Calculated properties

## monoclinic zirconium(IV) molybdate (C2/c, No. 15), uniaxial [100] strain of +1%
HISS results
calculated band gap: 5.05 eV

## zincblende strontium monoxide
DD-r2SCANH results
calculated band gap: 5.30 eV
expt.: SrO (Fm-3m): band gap 5.8 eV

## TiRu₂NiAl₂ (Cmmm, No. 65), constrained to the TiRu₂RhAl₂ lattice
WC results
calculated band gap: 0.00 eV

## Sc₂Cu₃In₂ (R3̄m, No. 166)
HSE12s results
calculated band gap: 0.00 eV

## Zr₂AuCu (Pmm2, No. 25)
HSE results
calculated band gap: 0.00 eV

## ZnSiPSb (I212121)
rev-vdW-DF2 results
calculated band gap: 0.46 eV

## LaCo₅Al₂ (I4/mmm, No. 139)
PBEsol+SOC results
calculated band gap: 0.00 eV

## Nd3BaN (Pm-3m)
PBEsol+U results
calculated band gap: 0.00 eV

## ordered Mg₀.₂₅Hg₀.₅Zn₀.₂₅Se (R3m, No. 160)
HISS+SOC results
calculated band gap: 1.18 eV

## ordered CaS₀.₂₅Se₀.₇₅ (Cmmm, No. 65), (001)-plane biaxial strain: -3.6%, cell clamped out of plane
HSE results
calculated band gap: 2.78 eV

## InGeS3 (P-31m)
DD-RSH-CAM results
calculated band gap: 2.22 eV

## TiHfO4 (I41/a)
HSE results
calculated band gap: 5.04 eV
expt.: TiHfO4 (orthorhombic, Pbcn): optical gap 3.42 eV (film, as deposited, indirect allowed transition, XPS Hf:Ti 0.48:0.52, optical absorption)

## MgLu₂IrO₆ (R3̄, No. 148), constrained to the MgLu₂CoO₆ lattice
r2SCAN+rVV10 results
calculated band gap: 0.00 eV

## LaNbS4 (P2/c)
HSE results
calculated band gap: 1.69 eV

## D019 Fe₃Ga (P6₃/mmc, No. 194), uniaxial [0001] strain of +1.6%
HSE results
calculated band gap: 0.00 eV

## WCuIrRh (I4̄m2, No. 119)
PBEsol+DMFT results
calculated band gap: 0.00 eV